N-vacancy center plus extra Cl in the near-interface region of the Si₂N₂O/Si(001) structure, at a depth of 0.2 Å in the Si from interface 1
functional: DFT-r2SCAN
remark: one site in one model; the defect moves or rebonds away from this site; not checked against measurements
energy required to remove the Cl atom to a free neutral atom at fixed defect charge +1: 2.12 eV
binding energy referenced to a single Cl atom in vacuum (p-type limit with E_F at the Si VBM, positive for exothermic binding): 2.12 eV

V_N–Cl complex near the SiO₂/GaN(1-100) interface, located in GaN, interface 1 at a distance of 0.5 Å
functional: HISS
remark: one site in one model; includes a wider rearrangement of the stack; not checked against measurements
energy required to remove the Cl atom to a free neutral atom at fixed defect charge +2: 3.52 eV

(Si2O)≡Si• + Cl near the interface of HfO₂/SiO₂ on Si(001), 0.5 Å into the silicon from its lower (001) interface with SiO₂ (interface 4)
functional: DFT-r2SCAN
remark: one site in one model; the site was built around H, so may be tight; a lower structure may be missing; not checked against measurements
energy required to remove the Cl atom to a free neutral atom at fixed defect charge 0: 4.48 eV
binding energy referenced to a single Cl atom in vacuum (p-type limit with E_F at the Si VBM, positive for exothermic binding): 4.48 eV
dissociation energy to release a free Cl atom with the Fermi level at midgap of Si (positive if bound): 4.48 eV
binding energy referenced to a single Cl atom in vacuum (n-type limit with E_F at the Si CBM, positive for exothermic binding): 4.48 eV

an As dangling bond (backed by two Ga and one Al) with added Cl near the interface of Al2O3 on As-terminated GaAs(001), 1.0 Å into the GaAs from interface 2, the lower As-terminated (001) face of GaAs against Al2O3
functional: DFT-r2SCAN
remark: one site in one model; the site was built around H, so may be tight; a lower structure may be missing; the passivant also bonds to other atoms; not checked against measurements
binding energy of Cl in the p-type limit (E_F at the GaAs VBM, free-atom reference, positive if bound): 1.55 eV
Cl binding energy E_b (free-atom reference, positive if bound, E_F at GaAs midgap): 1.97 eV
BE w.r.t. free Cl atom (positive = bound, E_F at GaAs CB edge): 2.27 eV

an In dangling bond (backed by two P and one O) with added Cl near the interface of HfO2 on In-terminated InP(001), 1.0 Å into the InP from interface 2, the lower cation-terminated (001) face of InP against HfO2
functional: HISS
remark: one site in one model; the site was built around H, so may be tight; a lower structure may be missing; the passivant also bonds to other atoms; not checked against measurements
binding energy of Cl in the p-type limit (E_F at the InP VBM, free-atom reference, positive if bound): 2.75 eV
Cl binding energy E_b (free-atom reference, positive if bound, E_F at InP midgap): 2.31 eV
BE w.r.t. free Cl atom (positive = bound, E_F at InP CB edge): 3.16 eV

an O vacancy with added Cl near the interface of SiO2 on Si(001) (model 2), 0.8 Å into the Si from interface 1
functional: DFT-r2SCAN
remark: one site in one model; the passivant doesn't stay bonded at the defect; its rebonding leaves an atom further out short of a bond; its depth differs with its charge; not checked against measurements
energy required to remove the Cl atom to a free neutral atom at fixed defect charge 0: 1.80 eV

Ge dangling bond backed by Si_2Ge, with added Cl, in the interface region of SiO₂ on a strain-relaxed Si₀.₅Ge₀.₅(001) substrate, located in Si₀.₅Ge₀.₅, interface 1 at a distance of 0.9 Å
functional: HISS
remark: one site in one model; the site was built around H, so may be tight; a lower structure may be missing; not checked against measurements
energy required to remove the Cl atom to a free neutral atom at fixed defect charge 0: 3.41 eV
binding energy of Cl in the p-type limit (E_F at the Si₀.₅Ge₀.₅ VBM, free-atom reference, positive if bound): 3.41 eV
Cl binding energy E_b (free-atom reference, positive if bound, E_F at Si₀.₅Ge₀.₅ midgap): 3.41 eV
BE w.r.t. free Cl atom (positive = bound, E_F at Si₀.₅Ge₀.₅ CB edge): 2.82 eV

dangling-bond center Ga2In≡As• with added Cl near the interface of Al₂O₃-capped In₀.₅Ga₀.₅As(110), 1.0 Å deep in In₀.₅Ga₀.₅As from interface 2, the bottom (110) face of In₀.₅Ga₀.₅As in contact with Al₂O₃
functional: HISS
remark: one site in one model; the site was built around H, so may be tight; a lower structure may be missing; the passivant also bonds to other atoms; a nearby site is lower; a lower state of another sort isn't counted; not checked against measurements
energy required to remove the Cl atom to a free neutral atom at fixed defect charge 0: 1.40 eV
binding energy of Cl in the p-type limit (E_F at the In₀.₅Ga₀.₅As VBM, free-atom reference, positive if bound): 1.40 eV
Cl binding energy E_b (free-atom reference, positive if bound, E_F at In₀.₅Ga₀.₅As midgap): 0.99 eV
BE w.r.t. free Cl atom (positive = bound, E_F at In₀.₅Ga₀.₅As CB edge): 0.57 eV